Simulation summary

* NiPt2Ti3Si3 (P3m1), +1% axial strain in the [11-20] direction: LDA calculated direct band gap 1.262 eV
* antimony selenobromide (SbSeBr) (P3m1): HSE06+D3 calculated direct band gap 1.496 eV
* C4H5IN2O (P-1), at 8 GPa: optB86b-vdW calculated direct band gap 3.207 eV
* SnLiRbF6 (P312): GW (G₀W₀@PBEsol) calculated direct band gap 9.959 eV
* C8H18N2O4 (C2/m), at 6 GPa: GLLB-SC calculated direct band gap 7.268 eV
* Al5GaP5As (P3m1), -3.6% (0001) biaxial strain, out-of-plane dimension fixed: HSE06 calculated direct band gap 2.829 eV, harmonic mean of the directional hole effective masses 0.381 mₑ, energy difference ΔE with respect to the unstrained lattice 40.14 meV atom⁻¹, average in-plane stress (tensile positive) -9.163 GPa
* thoreaulite (SnTa2O6): RS-DDH calculated direct band gap 3.451 eV
* Mg3S2Te (P63mc): HSE06 calculated direct band gap 2.353 eV
* Ca8BiAsTe4Br2 (C222): HSE06 calculated direct band gap 1.448 eV, harmonic mean of the directional hole effective masses 0.377 mₑ
* PbSnCs2Se6 (P1), -1% biaxial strain parallel to (001): r2SCAN calculated direct band gap 0.790 eV
* Pb3Rb2Te5 (C2/m): HSE06 calculated direct band gap 0.319 eV
* Al2Ga3InN6 (C222), -3% biaxial strain parallel to (001): HSE06 calculated direct band gap 3.134 eV